## clean Mo(110), one impact of a neutral 25 eV Xe atom, 0° off-normal, 0 K slab, initial line of flight 0.87 Å from Mo in the top layer and 0.84 Å from Mo at z = 2.1 Å, depth z positive into the slab from the outermost host atom
r2SCAN molecular dynamics results
remark: one trajectory, not a mean
kinetic energy (KE) of the substrate atoms at a simulation time of 463.6 fs: 5.15 eV

## a-InGaZnO (In:Ga:Zn = 2:3:1), In atom (bonded to 5 O; to 4 O without the defect; 3.87 Å from the defect) at an O vacancy (charge +2; the missing O was bonded to 1 In and 2 Ga; nearest metals Ga at 1.9 Å, Ga at 2.3 Å, In at 2.5 Å, In at 3.0 Å and Ga at 3.2 Å)
r2SCAN results
remark: such values missed their lab check, which had only other elements; a learned potential made the glass
indium-115 quadrupolar coupling C_Q: -185 MHz
EFG asymmetry parameter η: 0.36

## wurtzite BeO (P63mc), Hf migration by the interstitial mechanism, path: the lowest for long-range travel within one plane, charge +2
PBEsol results
remark: a rival form or path lies close; not checked against measurements
activation volume for migration (positive when the barrier increases with pressure): 3.8 Å³
dE_m/dε for in-plane biaxial strain, (001) plane (ε > 0 in tension): -166 meV/%
smallest signed change in migration barrier per unit tensile strain over all orientations, uniaxial stress along [100]: -158 meV/%
(∂Em/∂ε)_max over orientations, uniaxial stress along [100], tension positive: 60 meV/%

## amorphous Ga-Zn mixed oxide with a molar Ga-to-Zn ratio of 1:5, O atom (neighbours Zn at 1.93 Å (which has 3 O), Zn at 1.94 Å (4 O), Zn at 1.95 Å (4 O), Zn at 2.15 Å (4 O)), no defects, quench #5, broadening = 1 eV, energy calibrated to expt. ZnO peak
LAK with a full core hole on r2SCAN geometries results
remark: not checked against measurements; a learned potential made the glass
O K-edge absorption cross section at the 1st of 3 peaks: 0.88 Mb
cross section at the 2nd of 3 maxima in the O K-edge NEXAFS: 0.83 Mb
peak absorption cross section σ_peak at the oxygen K edge (3rd peak out of 3): 0.62 Mb

## SiH2I2 on Si-terminated CoSi2(111) with 0.7 iPr-DAD nm⁻² preadsorbed, 1.49 nm² cell, iPr-dad: 1,4-diisopropyl-1,4-diazabutadiene
optB88-vdW//rev-vdW-DF2 results
remark: the same calculation in rev-vdW-DF2 missed its lab check on clean surfaces
ΔE_ads (negative for stable adsorption): -0.81 eV

## amorphous In-Zn mixed oxide with a molar In-to-Zn ratio of 1:2, Zn atom (bonded to 5 O at 1.99 to 2.15 Å), defect-free, melt-quenched sample 5
HSE06 on r2SCAN geometries results
remark: such values missed their lab check; a learned potential made the glass
zinc-67 quadrupolar coupling C_Q: -6.4 MHz

## Cl_O in a-InGaZnO4 (cooling rate 270 K/ps), in place of an O atom that was bonded to two Zn (1.87, 1.98 Å) and two In (2.08, 2.22 Å)
DD-PBE0 results
remark: a learned potential made the glass; not checked against measurements; one site in one model; includes a lasting rearrangement of the glass
Fermi level, counted upwards from the conduction band minimum, at which the ion takes two electrons and parts into a neutral O vacancy and a distant ion (charge +1): 0.11 eV

## rutile TiO2 (P42/mnm), Rh on Ti's site, charge +1, spin 1, about Cs symmetry, nucleus: O with 1 Rh at 1.82 Å and 2 Ti at 2.15 to 2.16 Å, 1.82 Å from the atom with the most spin
r2SCAN on HSE06 geometries results
nuclear quadrupole coupling constant of ¹⁷O: -4.03 MHz
integrated spin magnetization in the atom's Voronoi volume: 0.387 electrons

## CH2C* → CHC* + H* on the Mo/Si-terminated (110) surface of tetragonal MoSi2
harmonic transition-state theory on optB88-vdW//rev-vdW-DF2 results
remark: the same calculation in rev-vdW-DF2 missed its lab check on barriers; a much lower path may exist
200 °C forward rate constant, log10(k/s⁻¹): -3.3
300 °C forward rate constant, log10(k/s⁻¹): -0.4
400 °C forward rate constant, log10(k/s⁻¹): 1.6
log10 kb (s⁻¹ per site, unit coverages) at 300 °C: 6.3

## a-InGaZnO (In:Ga:Zn = 1:4:1), O atom (bonded to 2 In and 2 Ga at 1.90 to 2.46 Å), defect-free, melt-quenched sample 5
r2SCAN results
remark: such values missed their lab check; a learned potential made the glass
¹⁷O quadrupolar coupling constant C_Q: 2.19 MHz
EFG asymmetry parameter η: 0.65

## the transition state of the gas-phase silylation IrCl3 + SiH2Cl2 → Ir(SiHCl2)Cl2 + HCl, triplet path, step 1 of 2
ωB97X-D3(BJ) results
Ir–Cl distance (bond broken in the reaction): 2.23 angstrom
Mayer bond order of the Ir–Cl bond broken in the reaction: 1.06
H–Si distance (bond broken in the reaction): 1.87 angstrom
Mayer bond order of the H–Si bond broken in the reaction: 0.32
d(Ir–Si) for the bond formed by the reaction: 2.37 angstrom
iridium-silicon bond order from Mayer analysis for the bond that the reaction forms: 0.75

## amorphous Ga-Zn oxide (Ga:Zn = 5:1), O atom (neighbours Ga at 1.83 Å (which has 4 O), Ga at 1.92 Å (5 O), Ga at 2.05 Å (5 O)), defect-free, quenched sample 6, 1 eV broadening, energy scale calibrated to ZnO's measured peak
r2SCAN with half a core hole results
remark: such values missed their lab check; a learned potential made the glass
O K-edge onset energy (σ = 0.25 Mb): 532.87 eV
absorption-weighted mean photon energy ⟨E⟩ at the O K edge from 528 to 548 eV: 539.28 eV
O K-edge XANES peak energy (peak 1 of 3): 535.4 eV
absorption peak position E_peak at the O K edge (peak 2 of 3): 539.8 eV
E_peak (O K-edge absorption, peak 3 of 3): 545.5 eV